First-principles data

Ge1 Mn2 Se5 (space group P-3m1, #164)
functional: r2SCAN+rVV10
V/N: 23.4 Å³ per atom

Co3 Ga4 Mn1 (1 1 0) (space group P4/mmm, #123)
functional: r²SCAN
E_vac − EF: 4.73 eV

Mg2FeGaMo2O8 (space group Imm2)
functional: r2SCAN+U
V/N: 11.1 Å³ per atom

Fe2CoAl5 (space group P4/mmm)
functional: r²SCAN
remark: the magnetic order is undecided
net spin moment: 0.08 μ_B/atom